Computed values

Compound	Symmetry	Method	Calculated minimum direct band gap [eV]	Calculated energy gap including spin-orbit interaction [eV]
Ba2SrCaS4	P2/m	hybrid DFT (HSE06)	3.12	3.06